DFT results

isolated neutral Kr–Xe atom pair, state: lowest found, energy reference: free atoms by scalar-relativistic PBE0 (remark: the same calculation in r2SCAN missed its lab check on noble gases' repulsion below 80 eV) -> interaction energy (3.5 Å apart) 0.097 eV, interaction energy (3.75 Å apart) 0.034 eV
rutile titanium dioxide, V_O center, charge +1, spin 1/2, about Cs symmetry, nucleus: O with 3 Ti at 1.75 to 2.03 Å, 2.03 Å from the atom with the most spin by r²SCAN on HSE06 geometries (remark: the defect's images may have set the spin's place; its structure isn't quite that of the measured centre) -> quadrupole coupling eQVzz/h of ¹⁷O 1.23 MHz, net spin on the atom (in its Voronoi cell) 0.011 electrons
diniobium nitride (Nb2N) (space group P-31m, No. 162), neutral V_Nb center, μ_Nb taken from the elemental phase by r²SCAN+rVV10 on rescaled r²SCAN geometries (remark: not checked against measurements) -> defect formation energy 3.10 eV
an extra Zn atom in amorphous TaC, relaxed from the largest voids, mean over sites by DFT-r2SCAN (remark: not checked against measurements; a learned potential made the glass; the glass settled further at some sites) -> solution energy (against bulk Zn) 0.29 eV